Calculated properties

Sc2TeS2 [Immm] was studied in r2SCAN+rVV10, without spin-orbit coupling, averaged at 300 K, over all directions, where its average hole effective mass equals 0.31 mₑ. InGaSe3 [P61, No. 169] was studied in r2SCAN+rVV10, averaged at 300 K, where its average hole effective mass equals 2.20 mₑ. Within r2SCAN+U+rVV10, without spin-orbit coupling, averaged at 300 K, over all directions, β-BiFeO3 is found to have an average hole effective mass of 1.73 mₑ. BaSeO3 [P21/m, No. 11] was studied in r2SCAN, averaged at 300 K, over all directions, where its average hole effective mass equals 2.24 mₑ. wurtzite GaAs was studied in r2SCAN+rVV10, averaged at 300 K, where its average hole effective mass equals 0.54 mₑ. Measurements on GaAs (phase not stated) find a hole mass of 0.082 m_e (4 K). Ho6OsO12 [R-3] was studied in r2SCAN+rVV10, without spin-orbit coupling, averaged at 300 K, over all directions, where its average hole effective mass equals 4.62 mₑ. RbYCdS3 [Cmcm, No. 63] was studied in r2SCAN+rVV10, without spin-orbit coupling, averaged at 300 K, over all directions, where its average hole effective mass equals 1.47 mₑ. Within r2SCAN+rVV10, without spin-orbit coupling, averaged at 300 K, over all directions, Sr2Zn2As3 [C2/m, No. 12] is found to have an average hole effective mass of 0.41 mₑ. Li2CN2 [I4/mmm, No. 139] was studied in r2SCAN+rVV10, without spin-orbit coupling, averaged at 300 K, over all directions, where its average hole effective mass equals 1.28 mₑ. AcAlO3 [Pm-3m, No. 221] was studied in r2SCAN+rVV10, averaged at 300 K, where its average hole effective mass equals 1.45 mₑ. Within r2SCAN+rVV10, without spin-orbit coupling, averaged at 300 K, over all directions, BaLaAuS3 [Cmcm, No. 63] is found to have an average hole effective mass of 0.95 mₑ. ZnBeO2 [Pna21, No. 33] was studied in r2SCAN+rVV10, averaged at 300 K, where its average hole effective mass equals 2.32 mₑ. AgW2SbO8 [C2/m, No. 12] was studied in r2SCAN+rVV10, averaged at 300 K, where its average hole effective mass equals 1.86 mₑ. Within r2SCAN, averaged at 300 K, over all directions, Ba2CdO3 [Immm, No. 71] is found to have an average hole effective mass of 1.65 mₑ. Within r2SCAN+rVV10, without spin-orbit coupling, averaged at 300 K, over all directions, Ba2MgSi2O7 [P-421m, No. 113] is found to have an average hole effective mass of 9.09 mₑ. Within r2SCAN+rVV10, without spin-orbit coupling, averaged at 300 K, over all directions, BiGeTe3 [R-3, No. 148] is found to have an average hole effective mass of 0.54 mₑ. Within r2SCAN, averaged at 300 K, over all directions, Au7PS6 [P213, No. 198] is found to have an average hole effective mass of 6.55 mₑ. Within r2SCAN+rVV10, averaged at 300 K, Ga4SnO8 [C2/m, No. 12] is found to have an average hole effective mass of 4.50 mₑ. Within r2SCAN, averaged at 300 K, over all directions, zinc-blende MgS is found to have an average hole effective mass of 1.58 mₑ. AgCd2AlTe4 [I-42m, No. 121] was studied in r2SCAN+rVV10, averaged at 300 K, where its average hole effective mass equals 0.70 mₑ. Within r2SCAN, averaged at 300 K, over all directions, AgMg2AlS4 [Pmn21, No. 31] is found to have an average hole effective mass of 2.09 mₑ. Within r2SCAN, averaged at 300 K, over all directions, Sr2SnS4 [Ama2] is found to have an average hole effective mass of 2.25 mₑ. Mg2HgS3 [Fdd2, No. 43] was studied in r2SCAN, averaged at 300 K, over all directions, where its average hole effective mass equals 1.55 mₑ. Within r2SCAN, without spin-orbit coupling, averaged at 300 K, over all directions, DyZnAsO [P4/nmm, No. 129] is found to have an average hole effective mass of 0.40 mₑ.